| compound | symmetry | case | functional | remark | result |
|---|---|---|---|---|---|
| m-hafnia | - | complex formed by substitutional carbon on the oxygen site and substitutional tantalum on the hafnium site, defect charge -1, O site with CN = 4, host d(O–Hf) = 2.14–2.25 Å | r2SCAN | such values missed their lab check | initial-state O 1s binding-energy shift from the perfect crystal (one atom 3.3 Å from the defect's centre) -0.27 eV; initial-state O 1s binding-energy shift from the perfect crystal (one atom 3.4 Å from the defect's centre, the lower in value of 2 sorts there) -0.35 eV; initial-state O 1s binding-energy shift from the perfect crystal (one atom 3.4 Å from the defect's centre, the higher in value of 2 sorts there) -0.24 eV; initial-state O 1s binding-energy shift from the perfect crystal (one atom 3.5 Å from the defect's centre) -0.25 eV; initial-state O 1s binding-energy shift from the perfect crystal (one atom 3.7 Å from the defect's centre) -0.27 eV; initial-state O 1s binding-energy shift from the perfect crystal (one atom 4.3 Å from the defect's centre) -0.29 eV |
| ordered Hf0.5Zr0.5O2 | No. 7 | complex formed by substitutional gallium on the hafnium site and substitutional lanthanum on the zirconium site, polar o-phase, (001) planes stacked Hf/Zr/Hf/Zr, q = -2 | r2SCAN | such values missed their lab check | initial-state O 1s binding-energy shift from the perfect crystal (one atom 3.2 Å from the defect's centre) -0.58 eV; initial-state O 1s binding-energy shift from the perfect crystal (one atom 3.3 Å from the defect's centre) -0.83 eV; initial-state O 1s binding-energy shift from the perfect crystal (one atom 3.4 Å from the defect's centre) -0.01 eV; initial-state O 1s binding-energy shift from the perfect crystal (one atom 3.5 Å from the defect's centre) -0.50 eV; initial-state O 1s binding-energy shift from the perfect crystal (one atom 3.6 Å from the defect's centre) -0.16 eV; initial-state O 1s binding-energy shift from the perfect crystal (one atom 3.8 Å from the defect's centre) -0.48 eV |